PBEsol ΔSCF on r2SCAN+rVV10 geometries predicts that an Al atom (bonded to 3 Cl, and to 3 W of the surface) of intact adsorbed AlCl3 on bare W(110) (coverage 0.88 per nm²) (remark: not checked against measurements; at best metastable, as a reacted form is lower) has a XPS chemical shift of Al 2p3/2 vs. Al bonded to 3 Cl in AlCl3(g) (adsorbate-free surface work function added) of -3.79 eV.
r2SCAN + T-matrix and Boltzmann transport predicts that Sb on Zn's site in zinc-blende ZnSe in F-43m (charge +1, no free-carrier scattering, 1e20 defects/cm³) (remark: this method missed its lab check on dopants that give free carriers; the defect's scattering is probably a little low) has a LTC at 300 K with a 20 nm boundary MFP of 3.20 W/(m K), a LTC at 300 K with a 100 nm boundary MFP of 5.29 W/(m K) and a LTC at 300 K with a 1000 nm boundary MFP of 7.40 W/(m K).